Simulation summary

3C-SiC (F-43m), Ga on C's site by DFT-r2SCAN (remark: this charge state isn't settled; may be far off, from a poor partition) => Bader charge on Ga for defect charge state q = +3 -0.24 e, Bader charge on Ga for defect charge state q = +2 -0.40 e, Bader charge on Ga for defect charge state q = +1 -0.70 e
monoclinic ZrO2 (P21/c), Ga on Zr's site by DFT-r2SCAN => Bader charge on Ga for defect charge state q = +1 2.03 e, Bader charge on Ga for defect charge state q = -1 2.01 e